The neutral point defect O$_\text{i}$ in trigonal ordered PtSSe$_{0.8}$Te$_{0.2}$ (space group #156) (cell size N$_{atoms}$ = 45) was studied in PBEsol, where its density of states within about 0.4 eV of the Fermi energy equals 0.253 states/eV per atom.